Compound  System  Functional  Bond length averaged over the stretching bonds [Å]
low-cristobalite SiO2(101) (single-silanol coverage: 4.9 nm⁻²)  band of the Si-O stretch of OH bonded to Si (mixed with the motion of the slab's own bonds; the lower in wavenumber of 2 such; one mode per cell) at the reacting site before the step O-HfCl3* + MeNH2 → O-HfCl2(NHMe)* + HCl (earlier: HfCl4 binds at O-H and loses Cl as HCl), 1.6 nm² per periodic cell  rev-vdW-DF2  1.647